Calculated properties

tetragonal AlInSb2 in P-4m2 (+1.5% equibiaxial strain in (001)) was studied in PBEsol, where its strain energy E_s equals 2.913 meV atom⁻¹ and its average in-plane stress (σ_xx + σ_yy)/2 (tensile > 0) equals 0.969 GPa.
Within PBE, cubic In3ScN4 in Pm-3m (-4.5% equibiaxial strain in (001)) is found to have a strain energy E_s of 54.51 meV atom⁻¹ and an average in-plane stress (σ_xx + σ_yy)/2 (tensile > 0) of -16.98 GPa.